Computed values

Within r2SCAN+rVV10, the (0001) facet of HfSn2S6 (P-31m) is found to have a surface energy γ of 0.14 J/m².

Within r2SCAN, the (0001) facet of CaHfZr2C2N2 (R3m) is found to have a surface energy γ of 2.08 J/m².

Within r2SCAN, the (0001) facet of La2Y3Ge3 (P63/mcm) is found to have a surface energy γ of 0.92 J/m².

The (212) surface of Pd2AuTl (P4/mmm) was studied in r2SCAN, where its surface energy γ equals 1.06 J/m².

Within r2SCAN, the (021) facet of Mg2SnSeI4 (Cmcm) is found to have a surface energy γ of 0.04 J/m².

Within r2SCAN, the (001) surface of Zr4BC (Imma) is found to have a surface energy γ of 1.75 J/m².

Within r2SCAN+rVV10, the (1-10) facet of Cs8Pb7HgBr24 (P-1) is found to have a surface energy γ of 0.23 J/m².

Within r2SCAN+rVV10, the (100) facet of GdBi17Te17Se18S (P1) (remark: may be polar) is found to have a surface energy γ of 0.36 J/m².

The (11-1) facet of (NH4)3NaSn4F12 (P1) was studied in r2SCAN, where its surface energy γ equals 0.13 J/m².

Experiment gives ZrO2 (tetragonal, P42/nmc) a mean surface energy of 0.9 J/m² (nanostructure, surface enthalpy, nanocrystalline samples, area from XRD crystallite size, oxide melt solution calorimetry). Within r2SCAN, the (101) facet of zirconium dioxide (ZrO2) (P42/nmc) is found to have a surface energy γ of 1.24 J/m².

Within r2SCAN, the (112) facet of TaGaSn (P4/nmm) is found to have a surface energy γ of 0.71 J/m².

Within r2SCAN, the (1-10) facet of MnGa3Nb12O35F (P1) is found to have a surface energy γ of 0.71 J/m².